Within PBEsol on r2SCAN+rVV10 geometries, a substrate-free Hf0.5Zr0.5O2 film with a thickness of 7 cation layers, cut parallel to the (100) plane of the polar Pca21 crystal (P ∥ c, alternating Hf/Zr planes, unpassivated) (remark: not checked against measurements) is found to have a surface energy per unit area (mean of both faces) of 1.55 J/m2, a ΔE vs. bulk monoclinic (P21/c) of 406.8 meV per cation, a relative energy of the parent bulk polymorph, referenced to bulk monoclinic P21/c of 55.2 meV per cation and a vacuum level on the side the polarization points toward minus that on the opposite side of -0.22 eV.
Within r2SCAN+rVV10, a Pbcn HfO2 (111) slab in vacuum (3 cation layers) (Miller indices referred to a 4.9 × 5.7 × 5.2 Å cell, clean surface) (remark: not checked against measurements; it may have no barrier to the lower form; only metastable) is found to have a surface energy per unit area (mean of both faces) of 1.69 J/m2, a ΔE vs. bulk monoclinic (P21/c) of 966.2 meV per cation, an E_rel with respect to the lowest minimum located for this film of 79 meV per cation and a magnitude of the vacuum potential step across the slab of 0.00 eV.
Within r2SCAN+rVV10, a substrate-free ZrO2 film with a thickness of 4 cation layers, cut parallel to the (001) plane of the polar Pca21 crystal (spontaneous polarization along c, positive termination takes up 1 OH⁻ and negative termination 1 H⁺, both per 27 Å²) (remark: not checked against measurements) is found to have a surface energy per unit area (mean of both faces, relative to the crystal and free H2O at 0 K) of 1.40 J/m2, an excess energy over the bulk monoclinic (P21/c) polymorph and free H2O molecules at 0 K of 617.7 meV per cation and a relative energy of the parent bulk polymorph, referenced to bulk monoclinic P21/c of 34.8 meV per cation.
Within RPBE//rev-vdW-DF2, the (110) surface of Mo5Si3 [I4/mcm] (outer planes as cut: Mo2Si2/Mo2/Si/Mo2 at depths of 0.0/1.4/2.3/2.4 Å, axes: 9.7 × 9.7 × 4.9 Å) (remark: not checked against measurements) is found to have a surface energy per unit area (at mid-range chemical potentials) of 2.28 J/m2.
The (103) surface of Al3Ta [I4/mmm] (outer planes as cut: Al/Ta/Al/Al at depths of 0.0/0.6/1.1/1.7 Å, axes: 3.8 × 3.8 × 8.6 Å) was studied in rev-vdW-DF2 (remark: not checked against measurements), where its surface energy per unit area (at mid-range chemical potentials) equals 2.71 J/m2, its surface energy per unit area (Al-poor limit) equals 2.66 J/m2 and its surface energy per unit area (Al-rich limit) equals 2.77 J/m2.
Within r2SCAN on r2SCAN+rVV10 geometries, a free-standing (100)-oriented anatase TiO2 film (I41/amd, 8 cation layers thick) (2×1 slab model with a 72 Å² cross section, 7 HF added to each of its two faces) (remark: not checked against measurements) is found to have a surface energy per unit area (mean of both faces, relative to the crystal and free HF at 0 K) of -0.98 J/m2 and an adsorption energy per HF relative to the bare film (negative if favorable) of -1.132 eV.
a free-standing (100) film of 6 cation layers cut from β (C2/m) Ga2O3 (indexed on a 12.2 × 3.0 × 5.8 Å cell, 2×1 cell, with 1 NH3 taken up on each face per 35 Å² cell) was studied in one-shot HSE06 on r2SCAN+rVV10 orbitals and geometries (remark: not checked against measurements), where its surface energy per unit area (mean of both faces, relative to the crystal and free NH3 at 0 K) equals 0.23 J/m2, its energy relative to the bulk β (C2/m) phase and free NH3 at 0 K equals 42.9 meV per cation and its adsorption energy per NH3 relative to the bare film (negative if favorable) equals -0.673 eV.